At the DFT-r2SCAN level, Fe_i in Zr4N3 in C2/m shows a binding energy of one added Fe atom of -3.02 eV, a volume that one added Fe atom takes up of 11.4 Å³ and a change of the cell's net moment with one Fe atom added of 0.00 μB.